LaHBrF (space group #166) by hybrid DFT (HSE06) -> theoretical band gap 5.42 eV
BiLuSr₂O₆ (space group #14), spin-restricted by DFT (r2SCAN) -> theoretical band gap 2.47 eV